Computed values

Ga7PSb6 in I-4m2 by MACE-MPA-0 (machine-learned potential) -> volume 28 Å³ per atom
In2ZrF6 in P-3m1, -3.6% (0001) biaxial strain, out-of-plane dimension fixed by r²SCANh -> computed smallest direct gap 4.450 eV
TlMgInI2Br4 in C2 by HSE06 -> computed band gap 3.2 eV
BiAlO3 in Cm by HSE06 -> volume 12 Å³ per atom
HfSn5Se12 in C2 by PBEsol -> energy of formation -0.4 eV per atom
CaSrICl3 in R3m by r2SCAN (remark: without LO-TO splitting) -> top optical phonon 203 cm⁻¹
Fe9SnSi2 in Immm by PBEsol -> energy of mixing from Fe3Sn and Fe3Si in the Fm-3m structure 26.81 meV/atom, Poisson's ratio (Hill average) 0.329, longitudinal speed of sound in a polycrystal 6.327 km/s, transverse speed of sound in a polycrystal 3.191 km/s, elastic Debye temperature 474.4 K
NaYIn2Br6 in R3, under +5.4% shear between [0001] and [11-20] by PBEsol -> lowest optical phonon at the zone centre (negative if imaginary) 38.10 cm⁻¹, mean electronic relative permittivity 4.115, long-wavelength refractive index (mean over directions) 2.029